r2SCAN with HSE06 band edges predicts that Cd on Zn's site in CdZn2S3 in Cc (site 4a at 0.0 0.25 0.5, in the growth that favours it most) has an E_form (EF at midgap) of 0.11 eV.
r2SCAN+rVV10 gives a (130) slab of SnO in Pmn2_1 (O (out of SnO) termination above Sn (out of SnO) and SnO) a surface energy per unit area of 0.5 J m⁻².